Simulation summary

When initially unpassivated rhodium (100) surface with hydrogen adsorbed to an areal density of 3.5 atoms/nm² (1.15 nm² slab cell) is calculated with r2SCAN+rVV10 (remark: from a provisional projection; its electronic state is in doubt), the mean H-Rh ICOHP for added H bonded to 2 Rh is -2.18 eV and the mean BO(H–Rh) by ICOBI, added H bonded to 2 Rh is 0.34. When an O atom (neighbours Ga at 1.81 Å (which has 4 O), Ga at 1.86 Å (4 O), In at 2.12 Å (6 O); 2.06 Å from the defect) at an O vacancy (charge +2; the missing O was bonded to 1 In and 2 Ga; nearest metals Ga at 2.3 Å, Ga at 2.4 Å, In at 2.6 Å, Zn at 2.8 Å and Ga at 3.1 Å) in amorphous In-Ga-Zn oxide (In:Ga:Zn = 2:3:1) is calculated with r2SCAN with a full core hole (remark: such values missed their lab check; a learned potential made the glass; includes a lasting rearrangement of the glass), the O K-edge XAS onset shift vs. the same atom in the defect-free structure is 0.35 eV and the ΔE_centroid (O K-edge XAS, relative to the same atom without the defect) is -0.16 eV.